Computed values

[PBEsol] RhCo [P-6m2]: calculated bandgap = 0.00 eV